Computed values

Ca1 F6 Ni1 (space group #148) by SCAN+rVV10 -> formation energy from the elements -2.73 eV atom⁻¹
Fe2 O7 V2 (space group #15) by HSE12s -> maximum local spin moment 3.463 Bohr magnetons